First-principles data

Mg₆CuGaO₈ in P4/mmm, no. 123, neutral O vacancy (V_O) (next to 2 Ga and 4 Mg), 32-atom cell by r2SCAN meta-GGA → density of states within about 0.4 eV of the Fermi level 0.083 states/eV per atom
PtIn₆ in P4/mmm, no. 123, Pd substitutional on Pt (Pd_Pt), 1 in 4 by DFT-LDA → density of states within about 0.4 eV of the Fermi level 0.458 states/eV per atom
TiTa5W6 in Immm by r2SCAN+SOC → density of states within about 0.4 eV of the Fermi level 0.885 states/eV per atom
TiNi₂Si₆ in C2/m, no. 12 by DFT-LDA → density of states within about 0.4 eV of the Fermi level 0.439 states/eV per atom